Calculated properties

In experiments on Bi2Te3 (R-3m), the ionisation energy is 5.3 eV (photoemission threshold). DFT-LDA gives a nanosheet of Bi₂Te₃ (bismuth telluride) (space group R3̄m, rhombohedral) (1 layer thick) an ionization potential of 5.59 eV.

DFT-LDA predicts that N replacing O (NO) (site 4 of 4) in IrRu₃O₈ (space group P2/m, monoclinic) (with 3.12% nitrogen) has a lattice constant a of 4.441 Å, a lattice constant b of 3.076 Å, a lattice constant c of 8.884 Å, a mean distance from the doped site to its 3 nearest neighbours of 1.886 Å and a change in volume per atom of 0.140 %.

DFT (PBE) gives CuPt₃ (space group Pmmm, orthorhombic) a density of states within about 0.2 eV of the Fermi level of 1.389 states/eV per atom.

DFT (PBE) gives D03 PrMg₃ (remark: not the ground state) a shear modulus (Hill average) of 27.44 GPa, a Young's modulus (Hill average) of 66.83 GPa, an elastic constant C11 of 61.19 GPa, an elastic constant C12 of 28.61 GPa, an elastic constant C44 of 38.91 GPa and a largest spin moment on one atom of 2.107 μB.

DFT (PBEsol) predicts that AlIn₂AsSb₂ (space group Cm, monoclinic) has a volume of 30.4 Å³ per atom.

r2SCAN meta-GGA predicts that Li₂TiZr (space group Imma, orthorhombic) has a density of states within about 0.4 eV of the Fermi level of 0.688 states/eV per atom.

PET-MAD-S 1.6 (machine-learned potential) predicts that VTaIn₂O₈ (space group Amm2, orthorhombic) has a bulk modulus of 82 GPa.

SevenNet-l3i5 (machine-learned potential) predicts that the Ga₂PAs (112̄0) surface (space group P3m1, trigonal) (3.9-Å-thick slab) has a surface energy of 0.47 J/m².

DFT (PBE) predicts that the (110) surface of rock-salt MgSe (space group Fm-3m) (11.7 Å film) has an ionization potential of 5.02 eV.

DFT-LDA gives Ga₅InSe₆ (space group Cm, monoclinic) a mean electron effective mass of 0.09 electron masses.

r2SCAN+rVV10 gives a neutral Se antisite on the Ge site (SeGe) (next to 1 Se and 2 Te) in SnGeSeTe (space group Pm, monoclinic) (32-atom cell, chemical potentials of the pure elements) a formation energy of 1.10 eV.

DFT-LDA gives Pb replacing In (PbIn) in a sheet of GaInSe₂ (1 out of 9) (remark: doubtful) a work function of 4.96 eV.

In the lab, GaAs (F-43m) shows an ionisation energy of 5.5 eV (sum of gap and electron affinity). HSE06@PBE gives the WZ gallium arsenide (112̄0) surface (12.0-Å-thick slab) an ionization potential of 5.36 eV.

PW91 predicts that the TiHfC₂ (110) surface (space group P4/mmm, tetragonal) (8.9-Å-thick slab) has a calculated band gap of 0.00 eV.

PBE+D3(BJ) gives a nanosheet of ZnSnSe₂ (space group R3m, rhombohedral) (3 ML) a mean distance to the nearest neighbour of 2.566 Å, a height between the outermost atoms of 20.55 Å and a mean spacing of the layers of 7.838 Å.

DFT-LDA gives As replacing S (AsS) (next to 3 Ta) in MoTaS₂Se₂ (space group P3m1, trigonal) (1 out of 8) a density of states within about 0.4 eV of the Fermi level of 0.381 states/eV per atom.